DFT results

* Ni2Si (Pnma, no. 62), freestanding [100]-oriented nanowire, 0.64 nm in diameter,, Ni10Si5 per period, 15 atoms in total: DFT (r2SCAN) (remark: partly reconstructed from the ideal cut; magnetic here, unlike the bulk, perhaps spuriously; functionals differ widely on its moments) electronic density of states at the Fermi energy, N(E_F) 0.466 states/(eV atom)
* Si_Hf defect near the interface between amorphous HfO2 and the amorphous SiO2 beneath it, 0.3 Å from interface 2 in a-HfO2, coordinated by 7 O: hybrid DFT (HSE06) (remark: one site in one model; a metastable level; the glass itself may hold the carrier; not converged with the cell's size; this method missed its lab check) E(0/-1) − E_V, with E_V of amorphous SiO2 5.79 eV, E_c − E(0/-1), amorphous SiO2 1.69 eV, E(-1/-2) − E_V, with E_V of amorphous HfO2 4.60 eV, E_c − E(-1/-2), amorphous HfO2 0.95 eV, E(-1/-2) − E_V, with E_V of amorphous SiO2 5.07 eV, E_c − E(-1/-2), amorphous SiO2 2.40 eV
* InAlP2 (space group P-4m2) in which Mg replaces 3.12% of the Al atoms (3.4×10²⁰ cm⁻³), non-SOC calculation, ordered alloy host at its undoped r2SCAN lattice constants, periodic neutral impurity array: TASK on r2SCAN geometries (remark: the same calculation in HSE06 missed its lab check) hole optical mass 0.601 m₀, unscreened plasma frequency 0.883 eV
* gaseous CoCp(thf), name: (cyclopentadienyl)(tetrahydrofuran)cobalt: ωB97M-V//ωB97X-D3(BJ) (remark: not checked against measurements; the ion is at best metastable) anion VDE (anion is a weakly bound complex of fragments) 1.06 eV
* Si2CN4 (Aea2, no. 41), Ta_i: hybrid DFT (HSE06) (remark: a lower state may be missing; spin-orbit coupling matters here, and is left out; less sure for a partly filled d or f shell; the host's gap may be too narrow; this method missed its lab check) trap level E_t − E_v (3+/2+) 0.58 eV, trap depth E_c − E_t (3+/2+) 5.20 eV, trap level E_t − E_v (2+/+) 1.47 eV, trap depth E_c − E_t (2+/+) 4.31 eV
* pre-reactive complex for gas-phase ligand exchange between WOF4 and SiH2Cl2 to form WH(O)F3 and SiHCl2F, S = 0: ωB97X-D3(BJ) r_W–F (bond cleaved in the reaction) 1.87 Å, bond order (Mayer) of the W–F bond broken on going from reactants to products 0.93, r_Si–H (bond cleaved in the reaction) 1.47 Å, bond order (Mayer) of the Si–H bond broken on going from reactants to products 0.95, distance between the W and H atoms that become bonded in the reaction 3.76 Å, MBO of the W–H bond that forms in the reaction 0.00
* the reaction H2O* → OH* + H* on Mo(321) precovered with 2.4 (Cp) per nm², 1.67 nm² cell: harmonic transition-state theory on RPBE//rev-vdW-DF2 (remark: the layer has a lower arrangement that the search missed) log10 of the forward rate constant in s⁻¹ at 200 °C 10.3, log10 of the forward rate constant in s⁻¹ at 300 °C 10.8, log10 of the forward rate constant in s⁻¹ at 400 °C 11.1
* gas-phase dissociation La(allyl)3 → La(allyl)2 + allyl: PBE0-D3(BJ)//ωB97X-D3(BJ) (remark: not checked against measurements) bond cleavage energy at 0 K 2.86 eV